Computed values

r²SCAN run on SrMgPd₂Zn [I-4m2] finished: D(E) averaged from about 0.2 eV below to about 0.2 eV above EF = 0.345 states/eV per atom, Drude plasma energy ħω_p averaged over directions = 4.883 eV, Drude plasma frequency for light polarized in the basal plane = 5.107 eV, Drude plasma frequency for light polarized along c = 4.402 eV, product of resistivity and electron mean free path, averaged over directions = 15.98 10⁻¹⁶ Ω m², in-plane ρ0 × λ (⊥ c) = 15.10 10⁻¹⁶ Ω m²
HSE06 run on Mg₆SSe₂Te₃ [Pm], +1.2% (100) biaxial strain finished: calculated Eg (direct) = 2.861 eV
rev-vdW-DF2 run on GeSc₂STe₃ [R3m] finished: D(E) averaged from about 0.2 eV below to about 0.2 eV above EF = 0.266 states/eV per atom
PET-OMat-S (machine-learned potential) run on TlCu₂InCl₆ [R-3], at p = 1 GPa finished: frequency of the lowest Γ-point optical mode (negative values denote imaginary frequencies) = 35.49 cm-1